With r2SCAN, harmonic, we obtain for FrRb2GeF7 (P4/mbm, No. 127) (element: Rb) a one-dimensional root-mean-square displacement of rubidium at 298 K from r2SCAN of 0.146 Å.
Calculations on Ag2PdCl4 (silver tetrachloropalladate) (Cmce, No. 64) with r²SCAN yield a maximum eigenvalue of the hole effective-mass tensor of 1.421 m_0, an energy separation to the next band at the valence band maximum of 0.21 eV, a m*_max (electrons and holes, all directions) of 4.06 m_0 and a heavier of the conduction- and valence-band DOS masses of 4.78 m_0.
With r²SCAN, we obtain for LiAlMo2O8 (C2) a magnetization M of 0.00 Bohr magnetons per atom.
Calculations on NaMgTlPb (F-43m) with PBEsol, quasi-harmonic to first order yield an orientationally averaged linear TEC α at T = 300 K (GGA-PBEsol) of 29.4 ppm/°C, an average Grüneisen parameter at 300 K (PBEsol) of 1.76 and a PBEsol temperature derivative of pressure at constant volume at 300 K of 2.82 MPa/K.
With r²SCAN, we obtain for HfBe2 (P6/mmm, No. 191) a magnetization M of 0.00 Bohr magnetons per atom.
Calculations on BeCO3 (Cmc21) with r²SCAN yield an average volume per atom of 10.2 Å³ per atom.
Calculations on ilmenite-type zinc metagermanate (R-3, No. 148) with a calculation of effective masses (r2SCAN on HSE06's structure, without spin-orbit coupling) yield an abs(Ev↑ − Ev↓) of 0.00 eV.
Calculations on YSeS (P4/nmm, No. 129) with vdW-DF3-opt2 yield a magnetization M of 0.00 Bohr magnetons per atom.